Simulation summary

Within r²SCAN, Ag1 In1 La1 Mg4 (#123) (remark: doubtful: the cell and its end members may not have kept one structure) is found to have an energy of mixing from LaAgIn5 and LaAgMg5 in the P4/mmm structure of -113.6 meV/atom.